| Crystal | System | Theory | Remark | Result |
|---|---|---|---|---|
| hydrogen at a Σ5 (001) twist grain boundary in face-centered cubic copper | interstitial solute, 3.13×10¹⁴ atoms/cm² | r2SCAN + Landauer transport | this method missed its lab check on pure metals' clean boundaries; may not be converged | segregation-induced change in GB specific resistance 0.079 fΩ m² |
| low quartz (SiO2) | lithium-magnesium pair (Li_i–Mg_Si), charge -1, atom: Mg with 4 O at 1.86 to 1.95 Å, part of the defect | PBEsol ΔSCF on r2SCAN geometries | such values missed their lab check, which had only other elements; the frozen core may make Mg's shifts 10 to 20% too large | Mg 2p core-level binding energy shift relative to substitutional Mg on the Si site in charge state -2 1.34 eV |
| InAlP2 (P-4m2) with Si on 6.25% of the Al sites (6.8×10²⁰ cm⁻³) | ordered alloy, periodic array of neutral dopants, at the undoped r2SCAN lattice, no spin-orbit coupling | HSE06 on r2SCAN geometries | not checked against measurements | doping-induced valence band edge shift (aligned at the host cores) -0.028 eV; spectral weight retained by the valence band edge 99 %; VBM weight on Si 0.4 %; CBM energy of the doped crystal relative to the pristine CBM, after alignment at the host cores -0.062 eV; retained spectral weight at the conduction band minimum (CBM) 98 %; Si character at the bottom of the conduction band 2.8 % |
| Mo(110) (clean) | band of the bend of CH bonded to two C and Mo (mixed with the C-C stretch of CH bonded to two C and Mo; the higher in wavenumber of 2 such; one mode per cell) at the reacting site after the step RuCp2 → Ru(C5H5)* + C5H5*, cell covering 1.1 square nanometres | DFT-PBEsol | not checked against measurements; the product may have lower forms | per-cell infrared absorption intensity for light polarized normal to the surface 0.0 km/mol |